Simulation summary

formula & case & method & Sc effective coordination number & average bond length of Sc [angstrom] & Zr effective coordination number & average bond length of Zr [angstrom] & O effective coordination number & average bond length of O [angstrom] \\
\hline
vacancy-compensated Sc-doped ZrO2 (monoclinic, P21/c) with 6.25% Sc on cation sites and 1.56% vacancies on O sites & Zr30Sc2O63 SQS supercell, one configuration, matched to the polar phase's (001) plane at +2% biaxial strain, own lowest-energy orientation & r²SCAN+rVV10 & 6.2 & 2.127 & 6.6 & 2.137 & 3.4 & 2.139 \\